First-principles data

## orthorhombic Nb$_{3}$B$_{4}$ [Immm]
TASK results
remark: not checked against measurements
Sharvin conductance per unit area through the (001) plane: 0.617 ×10¹⁵ S/m²
Sharvin conductance per unit area through the (100) plane: 0.808 ×10¹⁵ S/m²
Sharvin conductance per unit area through the (010) plane: 0.716 ×10¹⁵ S/m²
Sharvin conductance per unit area through the (110) plane: 0.726 ×10¹⁵ S/m²
Sharvin conductance per unit area through the (101) plane: 0.800 ×10¹⁵ S/m²
Sharvin conductance per unit area through the (011) plane: 0.711 ×10¹⁵ S/m²

## orthorhombic LiRh$_{3}$ [Imm2]
HSE06 hybrid DFT results
remark: not checked against measurements
Sharvin conductance per unit area through the (001) plane: 1.06 ×10¹⁵ S/m²
Sharvin conductance per unit area through the (100) plane: 1.39 ×10¹⁵ S/m²
Sharvin conductance per unit area through the (010) plane: 0.696 ×10¹⁵ S/m²
Sharvin conductance per unit area through the (110) plane: 1.37 ×10¹⁵ S/m²
Sharvin conductance per unit area through the (101) plane: 1.31 ×10¹⁵ S/m²
Sharvin conductance per unit area through the (011) plane: 1.03 ×10¹⁵ S/m²